DFT results

## In4AlSb5 in I-4
DFT-LDA results
atomic volume: 32.6 Å3/atom

## zirconium chromium nitride (ZrCrN) in P4/nmm
PBEsol+DMFT results
largest long-lived d-shell local moment in the paramagnetic state: 0.415 μB
largest equal-time local magnetic moment of any d shell: 2.059 μB
mass enhancement factor: 1.427

## palladium nickel oxide (PdNiO2) in R-3m, +0.5% biaxial strain in the (0001) plane
r2SCAN meta-GGA results
remark: without LO-TO splitting
highest phonon wavenumber at q = 0 (without LO–TO splitting): 628 cm^-1

## CoPd2Al3 intermetallic in P-3m1
PET-OMAD-S (machine-learned potential) results
atomic volume: 13.2 Å3/atom

## GaSc2Au intermetallic in Fm-3m
r2SCAN meta-GGA results
N(E) within ~0.2 eV of E_F: 0.610 states/eV per atom
Drude ħω_p (rms average over x, y and z): 4.422 eV
orientation-averaged ρλ product: 14.14 10⁻¹⁶ Ω m²

## TaCrC in P3m1
HSE06 hybrid DFT results
N(E) within ~0.2 eV of E_F: 0.292 states/eV per atom
average v_F: 5.484 10⁵ m/s

## YScAg4 intermetallic in C2/m, +1.5% biaxial strain in the (010) plane
r2SCAN meta-GGA results
atomic volume: 20.1 Å3/atom

## magnesium carbide (Mg5C) in R-3m
HISS results
N(E) within ~0.2 eV of E_F: 0.398 states/eV per atom